Computed values

Q: What does DD-PBE0 on HSE06 geometries give for Ge on Al's site next to Y on Al's site in alpha-Al2O3 (space group R-3c) (charge 0, spin 1/2, about C3 symmetry, nucleus: O with 3 Al at 1.84 to 1.96 Å and 1 Ge at 1.98 Å, 1.98 Å from the atom with the most spin, mean of 3 alike) (remark: this charge is never the stable one)?
A: The ¹⁷O A_iso is -132 MHz, the ¹⁷O dipolar hyperfine coupling T (A∥ = a_iso + 2T) is -19.1 MHz, the ¹⁷O nuclear quadrupole coupling e²Qq/h is 2.58 MHz and the spin-up minus spin-down electron count in the atom's Voronoi cell is 0.114 electrons.

Task: estimate the r2SCAN result for AlSb (F-43m) at a substitutional Ge doping level of 5.4×10²⁰ cm⁻³ (Sb-site dopant fraction x = 3.12%) (periodic impurities in the neutral charge state, lattice vectors from r2SCAN+rVV10 before doping) (remark: the same calculation in HSE06 missed its lab check).
Answer: Δm*_opt/m*_opt due to SOC (undoped host, rigid bands, same p) 23 %

Task: estimate the r²SCAN-D4//ωB97X-D3(BJ) result for the product complex of the gas-phase protolysis Pt(CH3)3Cp + CH3OH → Pt(CH3O)(CH3)3 + CpH (spin multiplicity 1) (remark: not checked against measurements).
Answer: relative enthalpy ΔH at 298 K (isolated reactants taken as zero) 49.5 kJ/mol

Q: What does r²SCAN+rVV10 give for the band of the skeletal bend at CH bonded to two C and Ru (mixed with the antisymmetric Ru-C stretch of CH bonded to two C and Ru; the lower in wavenumber of 2 such; one mode per cell) at the reacting site before the step O-Ru(EtCp)* + N2H4 → O-Ru(NHNH2)* + EtCpH (earlier: Ru(EtCp)(dmpd) binds at O-H and loses dmpd as Hdmpd; dmpd = 2,4-dimethylpentadienyl) on α-cristobalite SiO₂(101) with a single-silanol density of 4.9 nm⁻² (supercell cross-section 1.6 nm²)?
A: The assigned motion's contribution to the vibrational band is 54 %.

Task: estimate the RPBE ΔSCF on r²SCAN+rVV10 geometries result for a C atom (in a molecule with no bond to the surface; bonded to 2 H, C and Ga; one of 3 alike) of intact adsorbed GaEt3 on Ru(0001) with 1 ML of H in fcc sites (surface concentration Γ = 0.99 nm⁻²) (remark: its lab check passed, but had no case like this).
Answer: C 1s core-level binding energy relative to EF (calibrated against one experimental peak) 283.15 eV

Task: estimate the r²SCAN+rVV10 on rescaled r²SCAN geometries result for one B atom captured by the C monovacancy in CTa₂ (space group P3̄m1, trigonal) (B with 6 Ta neighbors, incl. vacancy formation, μ_B from α-B, μ_C from elemental C) (remark: not checked against measurements).
Answer: dissolution energy neglecting zero-point vibrations 0.61 eV

Q: What does PBEsol give for interstitial Zn (Znᵢ) diffusion in zinc blende AlAs (path: the lowest for long-range travel, charge 0) (remark: not checked against measurements)?
A: The diffusion barrier is 0.99 eV.

Task: estimate the r²SCAN+rVV10 result for a surface O atom (bonded to 2 Hf, and to Hf of the adsorbate; level with the adsorbate-free surface's top heavy atom) beside reacted HfCp(NMe2)3 (turned into C11H24HfN3 (with H from the slab, on Hf and O)) on hydroxylated monoclinic HfO2(001), with 7.6 bridging OH per nm² (coverage 0.95 per nm²) (remark: other products may be lower).
Answer: d_min(O–Hf) 2.11 Å, length of the longest oxygen–hafnium bond 2.18 Å and O–Hf(ads) bond length 2.09 Å

Q: What does r²SCAN ΔSCF on r²SCAN+rVV10 geometries give for a surface W atom (bonded to 10 W, and to 2 C and O of the adsorbate; 0.1 Å above the adsorbate-free surface's top heavy atom) beside the adsorbed product of the step CCTBA → CO* + C11H10Co2O5* (CCTBA dissociates at its Co-C bond) on pristine tungsten (110) substrate (surface concentration Γ = 0.88 nm⁻²) (remark: its lab check passed, but had no case like this; the product may have lower forms)?
A: The W 4f7/2 core-level binding energy relative to EF (calibrated against one experimental peak) is 31.55 eV, the W 4f7/2 chemical shift referenced to the substrate's own W 4f7/2 line is 0.15 eV, the W 4f7/2 XPS shift due to initial-state effects, measured from the substrate's own peak is 0.31 eV and the W 4f7/2 final-state shift vs. the substrate line is -0.16 eV.

Q: What does r²SCAN on r²SCAN+rVV10 geometries give for F in place of O at the 180° domain wall on (21-30) in wurtzite ZnO (an IDB* with a kink every 2½ cells, whose step moves those kinks, charge +1, one defect per 89 Å² of wall) (remark: not checked against measurements; uncorrected for its images' field, which can attract the wall)?
A: The activation energy for the domain wall to step through the defect (easier direction) is 0.326 eV, the harder-direction activation barrier for a domain-wall step across the defect is 0.328 eV, the largest overall uphill energy for the domain wall to get past the defect, easier of the two directions is 0.638 eV and the overall DW propagation barrier across the defect site (harder direction) is 0.684 eV.

Task: estimate the rev-vdW-DF2 result for the reaction Mo(CH2CHCH2)Cp(CO)2* → Mo(cyclo[CCHCHCHCH])(CH2CHCH2)(CO)2* + H* on Mo(321).
Answer: TS imaginary mode frequency with a frozen slab (absolute value) 1115 cm^-1, net atomic Bader charges summed over the adsorbate in the transition state -3.36 e and zero-point energy correction to the forward activation energy -0.18 eV

Q: What does r²SCAN+rVV10 give for a free-standing (001) film of 6 cation layers cut from monoclinic (P21/c) ZrO2 (2×1 cell, bare, doped with 2 Al for Zr and 1 O vacancy per 54 Å² cell, dopants in the middle layers) (remark: not checked against measurements; the doped film is only metastable)?
A: The average bond-vector change from doping in the 1-from-surface cation layer, both-face mean is 0.11 Å, the average bond-vector change from doping in the 2-from-surface cation layer, both-face mean is 0.18 Å and the average bond-vector change from doping in the 3-from-surface cation layer, both-face mean is 0.47 Å.

Task: estimate the HISS result for an N vacancy near the interface of Si3N4 on the polar faces of Al0.25Ga0.75N (3.4 Å into the amorphous Si3N4 from interface 1, the metal face, (0001), of Al0.25Ga0.75N against Si3N4, total charge +1, reaction: the N vacancy + H2 → 2 H on its cations) (remark: one path at one site in one model; not checked against measurements).
Answer: forward energy barrier 0.80 eV, back-reaction barrier, Eb,rev 1.87 eV and energy of reaction (final minus initial state) -1.08 eV

Q: What does ωB97M-V/SMD//B3LYP-D4 give for the aqueous cleavage of the Si-N bond of Si(OH)3-NHSiH3 (a cluster model of silicon nitride) by water (4 further explicit waters, in pure water, an alternative to the lowest path found, associative path) (remark: this method missed its lab check; ωB97M-V's Si-N barriers are far below those from measured etch rates)?
A: The overall free-energy barrier ΔG‡ (25 °C, largest climb from the reactants or any earlier minimum) is 88.0 kJ/mol.

Task: estimate the optB88-vdW on rev-vdW-DF2 geometries result for an ordered monolayer of the aminosilane C15H35NOSi (O-H* + R-SiMe2(NMe2) → O-SiMe2R* + HNMe2, R = 11-hydroxyundecyl) on 4H-SiC(0001) with one OH on every top-layer Si atom (surface density 2.04 molecules per nm², 1 in each cell) (remark: not checked against measurements; on the hexagonally stacked one of this polytype's two terraces; the reference surface relaxed to a lower form).
Answer: ΔE_rxn per molecule (vs uncoated surface + gas, negative if favourable) -1.46 eV

Q: What does G0W0@ωB97X-D3(BJ)//ωB97X-D3(BJ) give for gaseous SiCl2(OSiMe3) (name: dichloro(trimethylsiloxo)silicon) (remark: not checked against measurements)?
A: The binding energy of occupied level 19, counted from the highest, with levels of like energy grouped is 22.4 eV, the binding energy of occupied level 20, counted from the highest, with levels of like energy grouped is 23.3 eV, the binding energy of occupied level 21, counted from the highest, with levels of like energy grouped is 25.1 eV, the binding energy of occupied level 22, counted from the highest, with levels of like energy grouped is 25.7 eV and the binding energy of occupied level 23, counted from the highest, with levels of like energy grouped is 31.0 eV.

Task: estimate the HSE06 on r²SCAN geometries result for an O atom (bonded to 2 Ga and 1 Zn; 3.32 Å from the defect) at an O vacancy (charge +2; the missing O was bonded to 3 Ga; nearest metals Ga at 2.5 Å, Ga at 3.3 Å, Zn at 3.3 Å, Zn at 3.4 Å and Ga at 3.5 Å) in amorphous GaZnO_x (Ga/Zn = 2/1) (remark: such values missed their lab check; a learned potential made the glass; includes a lasting rearrangement of the glass).
Answer: ¹⁷O quadrupole coupling constant (C_Q) -5.65 MHz

Q: What does RPBE ΔSCF on r²SCAN+rVV10 geometries give for a surface Ta atom (bonded to 5 N, and to I of the adsorbate; 0.5 Å below the adsorbate-free surface's top heavy atom; one of 4 alike) beside intact adsorbed HfI4 on clean c-TaN(100) with a distorted structure (surface concentration Γ = 0.65 nm⁻²) (remark: its lab check passed, but had no case like this; the thin slab distorts; the surface is metastable, as it has a lower form; the slab is probably too thin, so it may be 0.4 eV off; its calibration, in a metal, may not carry over)?
A: The Ta 4f7/2 core-level binding energy relative to EF (calibrated against one experimental peak) is 23.70 eV.

Task: estimate the PBEsol on HSE06 geometries result for a substitutional Zn dopant next to Na in an interstitial position in diamond cubic Si (space group Fd3̄m, cubic) (charge 0, spin 1/2, about Cs symmetry, nucleus: Zn with 4 Si at 2.29 to 2.71 Å and 1 Na at 2.50 Å, part of the defect, 2.71 Å from the atom with the most spin) (remark: probably depends on the cell's size; the isotropic part lacks core polarization).
Answer: ⁶⁷Zn isotropic hyperfine interaction A_iso 4.16 MHz and axial hyperfine parameter b(⁶⁷Zn) (where A∥ = a + 2b) 4.82 MHz

Q: What does r²SCAN with semicore states give for a Zn atom (bonded to 4 O at 1.93 to 1.98 Å) in In-Ga-Zn oxide (amorphous, 1:1:4 metal atomic ratio) (quenched structure 6, no defects) (remark: such values missed their lab check; a learned potential made the glass)?
A: The ⁶⁷Zn quadrupole coupling constant (C_Q) is 12.2 MHz.

Q: What does r²SCAN on HSE06 geometries give for Al at the Y position next to H in an interstitial position in cubic O₃Y₂ (space group Ia3̄, cubic) (charge +2, spin 1/2, on the Y site with 6 O at a mean 2.28 Å, about C1 symmetry, nucleus: Y with 6 O at 2.19 to 2.41 Å, 2.32 Å from the atom with the most spin) (remark: the isotropic part lacks core polarization)?
A: The ⁸⁹Y isotropic hyperfine coupling constant is 5.50 MHz and the anisotropic ⁸⁹Y hyperfine parameter b (A∥ = a + 2b) is 0.25 MHz.

Task: estimate the B3LYP-D4/C-PCM result for the second intermediate in the aqueous cleavage of the Ge-O bond of Ge(OGeH3)2(OH)-OGeH3 (a cluster model of GeO2) by acid hydrolysis with H3O⁺ (3 further explicit waters, etchant at 1 mol/L, associative path; at this point: adduct).
Answer: Ge–O distance to the leaving group 1.756 Å

Task: estimate the HSE06 result for C at the O position next to Mg at the Zr position in monoclinic O₂Zr (space group P2₁/c, monoclinic) (charge -1, spin 1/2, on the O site with 3 Zr at a mean 2.09 Å, about C1 symmetry, nucleus: O with 3 Zr at 2.04 to 2.13 Å, 2.81 Å from the atom with the most spin) (remark: this charge is never the stable one).
Answer: ¹⁷O HFC principal value Aii (lowest in magnitude) -2.99 MHz, intermediate-magnitude principal value of the ¹⁷O hyperfine tensor -3.13 MHz, principal component of A(¹⁷O) with the largest absolute value -7.28 MHz and core-polarization contribution to the ¹⁷O isotropic hyperfine coupling constant 0.86 MHz

Task: estimate the r²SCAN with semicore states result for an O atom (bonded to 2 Ga and 1 Zn at 1.81 to 1.95 Å) in In-Ga-Zn oxide (amorphous, 3:2:1 metal atomic ratio) (quenched structure 7, no defects) (remark: such values missed their lab check; a learned potential made the glass).
Answer: ¹⁷O quadrupole coupling constant (C_Q) 4.80 MHz